DFT results

crystal & symmetry & lab value & method & result \\
\hline
HfTa$_2$Ru & No. 71 & - & r²SCAN & interband ε2 (0.5 eV) 27; interband ε2 (0.75 eV) 17; interband ε2 (1 eV) 22; interband ε2 (1.25 eV) 26; interband ε2 (1.5 eV) 29; interband ε2 (2 eV) 33 \\
PH$_4$Cl & No. 129 & PH4Cl (phase not stated): formation enthalpy = -145.2 kJ/mol, or -0.2508 eV/atom (298.15 K) & r2SCAN+rVV10 & formation energy -0.32 eV/atom \\
Sr$_2$IrCu$_3$Sn$_4$ & No. 115 & - & r²SCAN & states at the Fermi level per eV per atom of its element (Sr 4d) 0.43; states at the Fermi level per eV per atom of its element (Ir 5d) 0.98; states at the Fermi level per eV per atom of its element (Cu 3d) 0.11; states at the Fermi level per eV per atom of its element (Sn 5s) 0.055; states at the Fermi level per eV per atom of its element (Sn 5p) 0.44 \\
CoRh$_{14}$Pt & No. 38 & - & r²SCAN & states at Fermi level with spin-orbit coupling 1.33 per eV per atom; cohesive energy with spin-orbit coupling 5.19 eV/atom \\
AgCuZrS$_3$ & No. 62 & - & r²SCAN & field gradient Vzz (Ag) -7.75 ×10²¹ V/m²; field gradient's asymmetry (Ag) 0.89; field gradient Vzz (Cu) 2.39 ×10²¹ V/m²; field gradient's asymmetry (Cu) 0.34; quadrupole coupling size (Cu) 12.7 MHz; highest NQR line (Cu) 6.46 MHz \\
ThSc$_3$Ru$_4$ & No. 166 & - & r²SCAN & plasma frequency 3.90 eV; rms Fermi velocity 5.03 ×10⁵ m/s; resistivity times mean free path 17.1 ×10⁻¹⁶ Ω m²; lowest plasma frequency 3.80 eV; highest plasma frequency 3.94 eV; resistivity times mean free path along best axis 16.8 ×10⁻¹⁶ Ω m² \\
KPu2I6 & P-31m & - & r2SCAN+U & site moments (Pu) 5.31 μB; site moments (I) -0.04 μB \\
La$_2$Pd$_2$Al$_3$ & No. 12 & - & r²SCAN & shear modulus 34.9 GPa; Young's modulus 91.9 GPa; Poisson ratio 0.32; density 6.28 g/cm³; hydrostatic bulk modulus 82.4 GPa; universal anisotropy index 0.65 \\